{"compound": "Y5Cu3(100) slab", "space_group": "P4/mmm", "system": "outermost layer 2 Y (out of Y2Cu2), subsurface Y3Cu", "method": "r2SCAN", "work function [eV]": 3.32}
{"compound": "Ti5CuSb2(110) slab", "space_group": "I4/mcm", "system": "outermost layer 2 Ti, subsurface Sb", "method": "r2SCAN", "work function [eV]": 3.89}
{"compound": "Sr4Zn3Al(100) slab", "space_group": "Pmm2", "system": "outermost layer Sr2ZnAl, subsurface Sr2Zn2", "method": "r2SCAN", "work function [eV]": 2.76}
{"compound": "Tb4PtGa12(100) slab", "space_group": "Im-3m", "system": "outermost layer a half layer of Ga, subsurface Tb4Ga2", "method": "r2SCAN", "work function [eV]": 3.30}
{"compound": "BaIr2B2(101) slab", "space_group": "I4/mmm", "system": "outermost layer B, subsurface Ir", "method": "r2SCAN", "work function [eV]": 4.24}
{"compound": "InTaSe2", "space_group": "P-6m2", "system": "(0001) surface, ending in Se over Ta", "method": "r2SCAN", "work function [eV]": 5.50}
{"compound": "MgIrPdSn(111) slab", "space_group": "F-43m", "system": "outermost layer Pd, subsurface Sn", "method": "r2SCAN", "work function [eV]": 4.38}
{"compound": "ε-Cu3Sn(130) slab", "space_group": "Cmcm", "system": "outermost layer a half layer of Cu2Sn2, subsurface Cu3Sn, 4 Cu and Cu2Sn2", "method": "r2SCAN", "work function [eV]": 4.52}